Simulation summary

Formula & Case & Method & Remark & Added thermal resistivity at 300 K [m K/kW] \\
\hline
β-Si3N4 & Al(Si) defect, neutral defect, S = 1/2, concentration 1 × 10²⁰ cm⁻³, directionally averaged & HSE06 (partly with r²SCAN force constants) + T-matrix and Boltzmann transport & the same calculation in r2SCAN missed its lab check; leaves out scattering by the defect's spin or reorientation; this method makes the pure crystal's conductivity far too high & 3.3 \\